Simulation summary

When an O atom (bonded to 2 In and 2 Zn; 3.31 Å from the defect) at an O vacancy holding two H (charge +2; as one H on metal and a hydroxyl; the missing O was bonded to 1 In, 1 Ga and 1 Zn; nearest metals Ga at 1.8 Å, In at 2.4 Å, Zn at 2.5 Å, Zn at 3.0 Å and Ga at 3.6 Å) in amorphous InGaZnO4 is calculated with HSE06 on r2SCAN geometries (remark: such values missed their lab check; a learned potential made the glass), the ¹⁷O quadrupolar coupling constant C_Q is 2.34 MHz.